{"formula": "hexagonal nickel nitride", "xc": "PBEsol", "theoretical density [g/cm^3]": 8.303, "mean NN distance [Å]": 1.859, "unit-cell parameter a [Å]": 4.550, "lattice parameter c [Å]": 4.241, "average distance from the Ni site to its 2 nearest neighbors [Å]": 1.859, "experiment": "a = 4.622, c = 4.306 Å; Ni3N (hexagonal, P6322): density = 7.66 g/cm³"}
{"formula": "CoAu3", "sg": "Pm-3m", "xc": "r2SCAN", "remark": "not the ground state", "theoretical density [g/cm^3]": 16.48, "mean NN distance [Å]": 2.850, "unit-cell parameter a [Å]": 4.030, "average distance from the Au site to its 12 nearest neighbors [Å]": 2.850}